We ran LAK on r²SCAN geometries on an O atom (bonded to 1 In and 3 Zn at 1.91 to 2.25 Å) in amorphous InGaZnO4 of low density (5.24 g/cm³) (defect-free, quenched sample 2) (remark: such values missed their lab check; a learned potential made the glass) and found that its quadrupole coupling C_Q of ¹⁷O is 1.98 MHz.